Computed values

PbSnS2 (space group No. 166), (10-10) surface, 4.8 Å film | HSE06@PBE | calculated energy band gap: 1.43 eV; vs observed: bulk PbSnS2 (Pnma): optical gap 1.05 eV